Simulation summary

AlBaGeH [P3m1], +1.5% strain applied along the [0001] axis / DFT-PBEsol / hole mass (harmonic mean over directions) 0.576 m_e / energy relative to the unstrained cell 0.680 meV/atom / uniaxial stress, positive in tension 0.809 GPa
O6SnSrZr2 [R3], under 16 GPa / LAK / hole mass (harmonic mean over directions) 2.227 m_e
C4H4TlI3N2 [P-1] / r2SCAN+rVV10 (remark: doubtful) / hole mass (harmonic mean over directions) 2.872 m_e
ordered Rb0.5Na0.5Cu2Cl2I [Pm] / SG4 (remark: doubtful) / hole mass (harmonic mean over directions) 2.370 m_e
C10H18Br2N4S2Sn [P-1], -1.2% uniaxial strain along [010] / rVV10 (remark: doubtful: the cell's symmetry or starting geometry may have kept it from a lower structure) / hole mass (harmonic mean over directions) 4.197 m_e / energy relative to the unstrained cell 0.140 meV/atom
corundum-type indium sesquioxide [R-3c], under uniaxial strain of -4.5% in the [1-100] direction, other dimensions fixed / EV93 (remark: doubtful) / hole mass (harmonic mean over directions) 1.367 m_e
ZnTiN2 [P3m1] / DFT (r2SCAN) / hole mass (harmonic mean over directions) 0.425 m_e
BaBr6LaNa [P3], -0.5% (0001) biaxial strain / hybrid DFT (HSE06) (remark: doubtful) / hole mass (harmonic mean over directions) 0.870 m_e